Compound, Symmetry, Case, Functional, V/N [A^3/atom]
ZnMnTe2, Pmmm, -, PBEsol, 22.4
tricopper silicide, No. 225, -, PBEsol, 11.6
MgCdTe2, P3m1, at 2 GPa, optB88-vdW, 33.6
Mg10AlBi, No. 5, -, vdW-DF-C09, 22.7